Calculated properties

| compound | symmetry | case | theory | remark | result |
|---|---|---|---|---|---|
| 4H-silicon carbide | P63mc, #186 | C site in a quasi-cubic bilayer of the 4H lattice | HSE06 | - | on-site force constant of C along the softest direction 26.1 eV/Å²; on-site force constant of C along the intermediate principal axis 26.1 eV/Å²; on-site force constant of C along the stiffest direction 26.2 eV/Å² |
| β-silicon nitride | - | C at the N position, N site at Wyckoff 2c (C3 axis), q = 0, 1 unpaired e⁻ | HSE06 | - | on-site force constant of C along the softest direction 8.1 eV/Å²; on-site force constant of C along the intermediate principal axis 36.9 eV/Å²; on-site force constant of C along the stiffest direction 37.0 eV/Å² |
| zinc-blende gallium arsenide | F-43m, #216 | C at the Ga position, charge state -1 | HSE06 | from a small supercell, whose images affect the defect strongly; the force constants are rough | C self-force constant (same in all directions) 8.8 eV/Å² |
| monoclinic zirconia | P21/c, #14 | C at the Zr position, neutral charge state, relaxed off-site C, interstitial-vacancy-like configuration | PBEsol | - | on-site force constant of C along the softest direction 21.6 eV/Å²; on-site force constant of C along the intermediate principal axis 61.0 eV/Å²; on-site force constant of C along the stiffest direction 75.1 eV/Å² |
| zinc-blende gallium antimonide | F-43m, #216 | C at the Sb position, charge state -1 | r2SCAN | - | C self-force constant (same in all directions) 12.2 eV/Å² |
| BN | F-43m | interstitial C, charge +1, 1 unpaired electron | PBEsol | from a small supercell, whose images affect the defect strongly | on-site force constant of C along the softest direction 17.7 eV/Å²; on-site force constant of C along the intermediate principal axis 39.9 eV/Å²; on-site force constant of C along the stiffest direction 85.1 eV/Å² |
| B4 zinc oxide | - | C at the O position, neutral charge state, spin magnetic moment 2 μB | HSE06 | from a small supercell, whose images affect the defect strongly | on-site force constant of C along the softest direction 6.6 eV/Å²; on-site force constant of C along the intermediate principal axis 6.8 eV/Å²; on-site force constant of C along the stiffest direction 13.7 eV/Å² |
| zinc-blende GaP | F-43m | C on P's site, charge -1 | HSE06 | - | C self-force constant (same in all directions) 16.2 eV/Å² |
| zinc-blende indium arsenide | - | C at the As position, charge state -1 | PBEsol | the host's gap nearly or wholly closes in this functional | C self-force constant (same in all directions) 11.7 eV/Å² |
| zinc-blende aluminum phosphide | F-43m, #216 | C at the Al position, charge state +1 | HSE06 | - | C self-force constant (same in all directions) 14.4 eV/Å² |
| cubic aluminum antimonide | - | C at the Al position, charge state +1 | HSE06 | - | C self-force constant (same in all directions) 10.4 eV/Å² |
| tetragonal rutile tin dioxide | - | C at the Sn position, neutral charge state, relaxed off-site C, interstitial-vacancy-like configuration | PBEsol | - | on-site force constant of C along the softest direction 19.7 eV/Å²; on-site force constant of C along the intermediate principal axis 59.1 eV/Å²; on-site force constant of C along the stiffest direction 65.8 eV/Å² |
| alpha-alumina | - | C at the O position, charge state -2 | PBEsol | - | on-site force constant of C along the softest direction 15.3 eV/Å²; on-site force constant of C along the intermediate principal axis 34.1 eV/Å²; on-site force constant of C along the stiffest direction 43.0 eV/Å² |
| zinc-blende Ge0.5Si0.5 | - | C at the Ge position, ordered structure, neutral charge state | HSE06 | - | C self-force constant (same in all directions) 13.5 eV/Å² |
| β-gallium oxide | - | C at the O position, three-coordinate oxygen site adjoining two Ga-centered tetrahedra, defect charge +4, carbon displaced on relaxation, akin to a vacancy-interstitial complex | r2SCAN | rough, as a distortion around the defect is nearly unstable | on-site force constant of C along the softest direction 11.3 eV/Å²; on-site force constant of C along the intermediate principal axis 39.5 eV/Å²; on-site force constant of C along the stiffest direction 63.1 eV/Å² |
| wurtzite beryllium oxide | - | C at the Be position, charge state +2 | HSE06 | - | on-site force constant of C along the softest direction 41.9 eV/Å²; on-site force constant of C along the intermediate principal axis 43.0 eV/Å²; on-site force constant of C along the stiffest direction 43.0 eV/Å² |
| zinc-blende aluminum arsenide | - | C at the Al position, charge state q = 0, spin S = 1/2 | r2SCAN | - | C self-force constant (same in all directions) 8.0 eV/Å² |
| c-boron phosphide | - | C at the P position, charge state -1 | r2SCAN | - | C self-force constant (same in all directions) 20.7 eV/Å² |